Simulation summary

DFT-r2SCAN run on BaZn4Sc2O8 (P2/m) finished: magnetization M = 0.0 μ_B/atom